First-principles data

| crystal | space group | theory | result |
|---|---|---|---|
| YAl | Cmcm | r²SCAN | spectral reflectance R(λ) at 450 nm 41 %; spectral reflectance R(λ) at 550 nm 43 %; spectral reflectance R(λ) at 633 nm 47 %; spectral reflectance R(λ) at 650 nm 48 % |
| ZnMnSiO4 | Cmcm | r²SCAN+U | dE_g/dP -13.9 meV/GPa; calculated volumetric deformation potential of the energy gap 2.08 eV; calculated hydrostatic deformation potential of the lowest direct gap (dE/d ln V) 2.33 eV; volume dependence of the magnetic moment, ∂ln m/∂ln V 0.07; bulk modulus B 150 GPa |
| Ba3Mn2TaO9 | C2/m | r²SCAN+U shifted to the HSE06 gap | direct absorption onset at α = 10 μm⁻¹ 1.88 eV; ideal PCE at 0.5 μm absorber thickness (direct transitions only) 26.8 % |
| monoclinic MnNiSi | P2_1/m | r²SCAN | enthalpy of formation -0.53 eV/atom |
| Sc4Mg5Hf | P4/mmm | r²SCAN | enthalpy of formation 0.01 eV/atom |
| rhombohedral KCu4Sb2 | R-3m | r²SCAN | N(EF) with SOC 0.24 per eV per atom |
| monoclinic Ba2La2Ge4O13 | C2/c | r²SCAN | average Bader volume of Ba 24.4 Å3; average Bader volume of La 18.5 Å3; average Bader volume of Ge 8.1 Å3; average Bader volume of O 15.6 Å3 |
| rhombohedral Ti3V3Au2 | R32 | r²SCAN | shear modulus μ 85.8 GPa; elastic modulus 215 GPa; Poisson's ratio 0.25; ρ 9.19 g/cm3; bulk modulus B 146 GPa; AU 0.12 |
| orthorhombic La2Ni2In | Cmmm | r²SCAN | interband contribution to ε2 at 3 eV 12; interband contribution to ε2 at 5 eV 6.5 |
| orthorhombic Fe3B | Cmcm | r²SCAN | principal component of the electric field gradient at the boron site 0.32 ×10²¹ V/m²; EFG asymmetry parameter η at the B site 0.82; modulus of the boron nuclear quadrupole coupling e²Qq/h 0.319 MHz; highest nuclear quadrupole resonance frequency of boron 0.176 MHz |
| hexagonal YFeNi4 | P-6m2 | r²SCAN | μ_Y -0.11 μB; μ_Fe 2.96 μB |
| orthorhombic K2Cu2TiTe4 | C222 | r²SCAN+rVV10 | 5s-projected electron count per Te site in the occupied bands 1.8; band center ε_5s − E_VBM of occupied Te states -11.14 eV; 5p-projected electron count per Te site in the occupied bands 4.8; band center ε_5p − E_VBM of occupied Te states -2.67 eV |
| orthorhombic AmPN3 | C222_1 | r²SCAN | 6d-projected electron count per Am site in the occupied bands 1.4; centre of gravity of the occupied Am 6d states with respect to the Fermi energy -3.78 eV; 5f-projected electron count per Am site in the occupied bands 6.1; centre of gravity of the occupied Am 5f states with respect to the Fermi energy -1.42 eV; 3p-projected electron count per P site in the occupied bands 1.3; centre of gravity of the occupied P 3p states with respect to the Fermi energy -6.36 eV |
| tetragonal Ta2RuPd | P4/mmm | r²SCAN | ρλ along the worst axis 25.3 ×10⁻¹⁶ Ω m² |
| CrPd4Cu | P4/mmm | r²SCAN | max. atomic-sphere spin moment ms 3.11 μB |
| Ti4Pt2Ga5 | P2/m | r²SCAN | cell volume per atom 15.8 Å³ per atom |
| LaPmPdSe3 | P21/m | r²SCAN+rVV10 | cell volume per atom 25.2 Å³ per atom |
| monoclinic Cs3Pm2BiSe6 | C2/m | r²SCAN+rVV10 | mh* (∥ b) 1.1 m_e; m* of holes at 5° from the a-axis 1.1 m_e; effective hole mass along a direction tilted 5° from the normal to the a–b plane 7.3 m_e |
| CaPtSb | Pnma | r²SCAN | average net Bader charge per Ca atom 1.41 e; average net Bader charge per Pt atom -1.32 e; average net Bader charge per Sb atom -0.09 e |
| monoclinic Ta4MoSe10 | Cm | r²SCAN+rVV10 | shear modulus μ 30.5 GPa; elastic modulus 75.6 GPa; Poisson's ratio 0.24; ρ 8.14 g/cm3; bulk modulus B 37.7 GPa; AU 4.4 |
| trigonal KCr2Cl6 | P-31m | r²SCAN+U+rVV10 | depth of the other spin channel's band edge below the valence band maximum 2.79 eV; fully spin-polarised energy range at the bottom of the conduction band 2.16 eV |
| orthorhombic HfZrZn2Al | Amm2 | r²SCAN | spectral reflectance R(λ) at 450 nm 52 %; spectral reflectance R(λ) at 550 nm 50 %; spectral reflectance R(λ) at 633 nm 54 %; spectral reflectance R(λ) at 650 nm 55 % |
| rhombohedral Cs2Hg3CdF12 | R-3m | HSE06 | calculated E_gap 0.00 eV |
| orthorhombic Ti3Nb2Ge4 | Pnma | r²SCAN | 3d-projected electron count per Ti site in the occupied bands 3.0; centre of gravity of the occupied Ti 3d states with respect to the Fermi energy -1.98 eV; 4d-projected electron count per Nb site in the occupied bands 4.3; centre of gravity of the occupied Nb 4d states with respect to the Fermi energy -2.45 eV; 4s-projected electron count per Ge site in the occupied bands 1.3; centre of gravity of the occupied Ge 4s states with respect to the Fermi energy -9.53 eV |